Simulation summary

formula, case, theory, remark, result
slab of Si(111) whose top-layer atoms are each capped with one Cl, "etch step (*Si)3SiCl + NH3(g) → (*Si)3Si(NH2) + HCl(g) (NH3 replacing Cl), 1.15 nm² surface cell", transition-state theory on HSE06-D3(BJ)//r2SCAN+rVV10 with a CCSD(T) cluster correction, r2SCAN+rVV10 missed its lab check on barriers, log base 10 of the number of barrier crossings per second per open site from the gas at 25 °C and 1 Torr -15.4; log base 10 of the number of barrier crossings per second per open site from the gas at 250 °C and 1 Torr -8.2; log base 10 of the number of barrier crossings per second per open site from the gas at 600 °C and 1 Torr -4.3; base-10 logarithm of the first-order rate constant in s⁻¹ for reaction of the adsorbed reactant at 25 °C -8.8
β-Si3N4(10-10) with a mixed termination of 4.5 NH2 nm⁻² and 4.5 NH nm⁻², "etch step (*N)2Si(OH)2 + H2O(g) → (*N)Si(OH)3 + *NH (H2O breaking the Si-N back bond, with a neighbouring group of the surface as the proton's relay; once the site has reacted with 1 H2O), 1.32 nm² surface cell", transition-state theory on HSE06-D3(BJ)//r2SCAN+rVV10 with a CCSD(T) cluster correction, r2SCAN+rVV10 missed its lab check on barriers, log base 10 of the number of barrier crossings per second per open site from the gas at 25 °C and 1 Torr -22.1; log base 10 of the number of barrier crossings per second per open site from the gas at 250 °C and 1 Torr -11.6; log base 10 of the number of barrier crossings per second per open site from the gas at 600 °C and 1 Torr -5.9; base-10 logarithm of the first-order rate constant in s⁻¹ for reaction of the adsorbed reactant at 25 °C -21.1; base-10 logarithm of the first-order rate constant in s⁻¹ for reaction of the adsorbed reactant at 250 °C -6.8; base-10 logarithm of the first-order rate constant in s⁻¹ for reaction of the adsorbed reactant at 600 °C 0.8
bare zinc-blende ZnS(110), "etch step Br2(g) → Br (on 1 S) + Br (on 2 Zn) (Br2 breaking its Br-Br bond), 1.22 nm² surface cell", transition-state theory on ωB97M-V//r2SCAN+rVV10, not checked against measurements; a lower path may exist, "log10 of the rate in s⁻¹ at which a free site reacts over the barrier with the gas at 1 Torr, 600 °C 4.3"
fluorinated alpha-phase Al2O3(0001) carrying 5.1 on-top F and 5.1 bridging F per nm², "etch step *AlF2 + HCl(g) → *AlF2-Cl + H (on 1 O) (HCl splitting its H-Cl bond), 1.37 nm² surface cell", transition-state theory on rev-vdW-DF2//r2SCAN+rVV10, not checked against measurements, log base 10 of the number of barrier crossings per second per open site from the gas at 25 °C and 1 Torr -2.2; log base 10 of the number of barrier crossings per second per open site from the gas at 250 °C and 1 Torr -0.2; log base 10 of the number of barrier crossings per second per open site from the gas at 600 °C and 1 Torr 1.0; base-10 logarithm of the first-order rate constant in s⁻¹ for reaction of the adsorbed reactant at 25 °C 2.3; base-10 logarithm of the first-order rate constant in s⁻¹ for reaction of the adsorbed reactant at 250 °C 6.7; base-10 logarithm of the first-order rate constant in s⁻¹ for reaction of the adsorbed reactant at 600 °C 9.1
clean AlN(11-20), "reaction N2H4(g) → N2H3* + H* (dissociative adsorption; N2H3 goes to the Al atom and H to the N atom) at two bonded surface atoms (bare Al and bare N), 1.07 nm² cell", transition-state theory on RPBE//r2SCAN+rVV10, r2SCAN+rVV10 missed its lab check on barriers, decadic logarithm of the rate of passage over the barrier (s⁻¹ per empty site) starting from gas at 1 Torr and 1100 °C 1.6; decadic logarithm of the rate of passage over the barrier (s⁻¹ per empty site) starting from gas at 1 Torr and 1350 °C 1.7; decadic logarithm of the rate of passage over the barrier (s⁻¹ per empty site) starting from gas at 1 Torr and 1600 °C 1.8; log10 of the first-order rate constant in s⁻¹ for barrier crossing from the adsorbed state at 1100 °C 8.7; log10 of the first-order rate constant in s⁻¹ for barrier crossing from the adsorbed state at 1350 °C 9.5; log10 of the first-order rate constant in s⁻¹ for barrier crossing from the adsorbed state at 1600 °C 10.1
hydroxylated α-cristobalite SiO2(101) with 4.9 single silanols per nm², "reaction O-SiHMe2* + O3 → O-SiHMe(OOOMe)* (oxidant's insertion; following O-H* + SiH2Me2 → O-SiHMe2* + H2; the grafted Si is bonded to one O of the surface), 1.63 nm² surface cell", transition-state theory on rev-vdW-DF2//r2SCAN+rVV10, not checked against measurements; a lower path may exist; a spin crossing wasn't calculated; one determinant describes ozone poorly; other bonds change too, "decadic logarithm of the rate per available site in 1/s, from the gas phase over the barrier, at 1 Torr and 100 °C -6.3; decadic logarithm of the rate per available site in 1/s, from the gas phase over the barrier, at 1 Torr and 200 °C -4.6; decadic logarithm of the rate per available site in 1/s, from the gas phase over the barrier, at 1 Torr and 300 °C -3.4; decadic logarithm of the rate per available site in 1/s, from the gas phase over the barrier, at 1 Torr and 400 °C -2.5; log₁₀ of the first-order rate constant for reaction from the adsorbed state, in s⁻¹, at 100 °C 0.2; log₁₀ of the first-order rate constant for reaction from the adsorbed state, in s⁻¹, at 200 °C 2.6"
"Ge(111), with one H on each top Ge atom", "etch step (*Ge)SiBr3 + HCl(g) → *GeH + SiBr3Cl(g) (HCl breaking the last Si-Ge back bond), 1.25 nm² cell", transition-state theory on HSE06-D3(BJ)//r2SCAN+rVV10, r2SCAN+rVV10 missed its lab check on barriers, log base 10 of the number of barrier crossings per second per open site from the gas at 25 °C and 1 Torr -30.0; log base 10 of the number of barrier crossings per second per open site from the gas at 250 °C and 1 Torr -15.9; log base 10 of the number of barrier crossings per second per open site from the gas at 600 °C and 1 Torr -8.3; base-10 logarithm of the first-order rate constant in s⁻¹ for reaction of the adsorbed reactant at 25 °C -25.5; base-10 logarithm of the first-order rate constant in s⁻¹ for reaction of the adsorbed reactant at 250 °C -9.9; base-10 logarithm of the first-order rate constant in s⁻¹ for reaction of the adsorbed reactant at 600 °C -1.6
clean GaAs(110), "reaction SiH4(g) → SiH3* + H* (dissociative adsorption; SiH3 goes to the As atom and H to the Ga atom) at two top atoms that face each other across a trough (bare Ga and bare As), 1.35 nm² cell", transition-state theory on rev-vdW-DF2//r2SCAN+rVV10, r2SCAN+rVV10 missed its lab check on barriers, "decadic logarithm of the rate per available site in 1/s, from the gas phase over the barrier, at 1 Torr and 400 °C -1.1; decadic logarithm of the rate per available site in 1/s, from the gas phase over the barrier, at 1 Torr and 550 °C -0.5; decadic logarithm of the rate per available site in 1/s, from the gas phase over the barrier, at 1 Torr and 700 °C -0.1; log₁₀ of the first-order rate constant for reaction from the adsorbed state, in s⁻¹, at 400 °C 6.4; log₁₀ of the first-order rate constant for reaction from the adsorbed state, in s⁻¹, at 550 °C 7.2"